DFT results

compound  space group  case  functional  result
Ca1 O4 Sn2  No. 74  -  r2SCAN+rVV10  B<sub>0</sub> 82 GPa
Cd1 Cs1 Sb1  No. 129  -  r²SCAN  net spin moment 0.00 μ_B/atom
AgZn3  P-4m2  (112) surface  r²SCAN  surface formation energy 0.98 J m⁻²
Os1 Se1 Te1  No. 198  -  r2SCAN+rVV10  density 11.08 g/cc; signed distance to the hull of all other phases (positive above) 20 meV per atom; cohesive energy (E<sub>coh</sub>) 4.80 eV/atom